{"compound": "orthorhombic CaPt5B2", "space_group": "#71", "method": "DFT-r2SCAN", "volume per atom [Å³/atom]": 14.6}
{"compound": "Sb(SO4)2", "space_group": "P-3m1", "method": "r2SCAN+rVV10", "lightness in the CIE L*a*b* color space": 49, "CIE 1976 a* coordinate": -22, "b* coordinate in CIELAB colour space": 31, "C* value in CIELAB color space": 38}
{"compound": "monoclinic RbCu2F4", "space_group": "#15", "method": "r2SCAN+U", "largest sphere-integrated spin magnetisation [μ_B]": 0.72, "energy change from the most favourable altermagnetic order to the most favourable competing order [meV per magnetic atom]": -25}
{"compound": "orthorhombic Y3Mg2Au3In", "space_group": "#38", "method": "DFT-r2SCAN", "remark": "metallic, and in good metals electrons carry most of the heat", "bulk/shear modulus ratio": 2.61, "speed of sound (longitudinal) [km s⁻¹]": 3.86, "speed of sound (transverse waves) [km s⁻¹]": 1.95, "average elastic wave velocity v_m [km s⁻¹]": 2.18, "Debye temp. [K]": 229, "minimum lattice thermal conductivity [W/(m K)]": 0.54}
{"compound": "hexagonal SrPtGe", "space_group": "#187", "method": "DFT-r2SCAN", "⟨q_Bader⟩(Sr) [e]": 1.44, "⟨q_Bader⟩(Pt) [e]": -1.29, "⟨q_Bader⟩(Ge) [e]": -0.15}
{"compound": "monoclinic TlCuMnS3", "space_group": "#11", "method": "DFT-r2SCAN", "absolute value of the spin moment μ_S at the Mn site (SOC included) [μ_B]": 3.31, "total spin mag. moment incl. SO coupling [μB per formula unit]": 3.13}
{"compound": "rhombohedral Ta6W", "space_group": "#148", "method": "DFT-r2SCAN", "width of the hyperbolic region [eV]": 0.00, "⟨ε_2^inter⟩ (800–2500 nm)": 18}
{"compound": "monoclinic La5NiFe4O15", "space_group": "#12", "method": "r2SCAN+U", "shortest Fe–O bond length [Å]": 1.95, "shortest Ni–O bond length [Å]": 1.97, "shortest La–O bond length [Å]": 2.38}
{"compound": "trigonal LaY2Se3", "space_group": "#164", "method": "r2SCAN+rVV10", "E_form [eV/atom]": -2.12}
{"compound": "Pb2RhF8", "space_group": "P-1", "method": "DFT-HSE06", "calculated E_g (direct) [eV]": 1.76}
{"compound": "cubic Ce6Mg23As", "space_group": "#225", "method": "DFT-r2SCAN", "unscreened free-electron (Drude) plasma energy [eV]": 1.98, "lowest plasmon excitation energy [eV]": 10.99, "−Re(ε)/Im(ε) at a wavelength of 633 nm": 0.43, "solar absorptance α_s (opaque) [%]": 34, "T_vis of a 10 nm film [%]": 26, "⟨ε_2^inter⟩ (800–2500 nm)": 54}
{"compound": "YFeO4", "space_group": "I41/amd", "method": "r2SCAN+U", "shortest Fe–O bond length [Å]": 1.71, "shortest Y–O bond length [Å]": 2.33}
{"compound": "Ti4IrC2", "space_group": "Cmcm", "method": "DFT-r2SCAN", "imaginary part of the interband dielectric function at 0.5 eV": 61, "imaginary part of the interband dielectric function at 0.75 eV": 50, "imaginary part of the interband dielectric function at 1 eV": 37, "imaginary part of the interband dielectric function at 1.25 eV": 40, "imaginary part of the interband dielectric function at 1.5 eV": 33, "imaginary part of the interband dielectric function at 2 eV": 19}
{"compound": "tetragonal NaAcCr2O8", "space_group": "#119", "method": "DFT-r2SCAN", "E_form [eV/atom]": -2.41}
{"compound": "tetragonal Ni5SiP", "space_group": "#123", "method": "DFT-r2SCAN", "mean Bader atomic volume of nickel [Å3]": 10.5, "mean Bader atomic volume of silicon [Å3]": 11.3, "mean Bader atomic volume of phosphorus [Å3]": 12.5}
{"compound": "monoclinic PTO", "space_group": "#15", "method": "DFT-r2SCAN", "second-order elastic constant C44 [GPa]": 32.8, "second-order elastic constant C55 [GPa]": 32.6, "second-order elastic constant C66 [GPa]": 25.0, "second-order elastic constant C15 [GPa]": -1.9, "second-order elastic constant C25 [GPa]": -10.8, "second-order elastic constant C35 [GPa]": 14.2}
{"compound": "rhombohedral PaSnCl6", "space_group": "#148", "method": "r2SCAN+rVV10 shifted to the HSE06 gap", "photon energy at which the direct absorption coefficient reaches 1 μm⁻¹ [eV]": 4.35, "calculated excess of the optical onset over the energy gap [eV]": 1.25, "photon energy at which the direct absorption coefficient reaches 10 μm⁻¹ [eV]": 5.15, "coefficient of direct absorption for 589 nm light [per μm]": 0.00, "η_max of an ideal 0.5 μm thick solar cell (direct transitions only) [%]": 0.6}
{"compound": "Ba2Ta2TeO10", "space_group": "Pbca", "method": "DFT-r2SCAN", "energy spacing of the two uppermost valence bands [eV]": 0.00}
{"compound": "monoclinic LaAu3Ga2", "space_group": "#12", "method": "DFT-r2SCAN", "number of electrons in occupied 4s states per Ga atom": 1.3, "normalized first moment of the occupied Ga 4s projected density of states about E_F [eV]": -6.60, "number of electrons in occupied 4p states per Ga atom": 2.4, "normalized first moment of the occupied Ga 4p projected density of states about E_F [eV]": -3.26}
{"compound": "monoclinic Cs3PuF7", "space_group": "#8", "method": "DFT-r2SCAN", "splitting between the top valence band and the next same-spin band [eV]": 0.10, "energy separation between the spin-up and spin-down valence-band maxima [eV]": 2.01}
{"compound": "orthorhombic Ti3V3Ir2", "space_group": "#25", "method": "DFT-r2SCAN", "compression modulus [GPa]": 208}
{"compound": "tetragonal URh6Pb", "space_group": "#123", "method": "DFT-r2SCAN", "DOS(E_F) [per eV per atom]": 0.78}
{"compound": "monoclinic SmHoNCl3", "space_group": "#12", "method": "r2SCAN+rVV10", "b-axis electron effective mass [m_0]": 1.1, "electron effective mass at 11° from the a axis [m_0]": 1.4, "conduction-band effective mass at 11° from the normal to the (001) plane [m_0]": 4.2}
{"compound": "tetragonal Li2ZnSiSe4", "space_group": "#82", "method": "DFT-r2SCAN", "shortest Si–Se bond length [Å]": 2.28, "shortest Zn–Se bond length [Å]": 2.45, "shortest Li–Se bond length [Å]": 2.52}